DFT results

crystal, symmetry, functional, E_f [eV/atom], measured
Ba2Pt, R-3m, r²SCAN+rVV10, -0.7, -
monoclinic RaB2S4, "C2/c, No. 15", r²SCAN+rVV10, -1.1, -
tetragonal intermetallic WReAl, "I4mm, No. 107", r²SCAN, -0.2, -
orthorhombic H3BrI2, "Cmc21, No. 36", r²SCAN+rVV10, -0.1, -
orthorhombic Y(CO3)(OH), -, r²SCAN, -2.3, -
orthorhombic HgCuSBr, "Pmc21, No. 26", r²SCAN+D4, -0.4, -
tetragonal magnesium difluoride, -, PBE0, -3.7, formation enthalpy -1124 kJ/mol (rutile)
hexagonal Ti4MgC2Se, "P-6m2, No. 187", r²SCAN, -0.9, -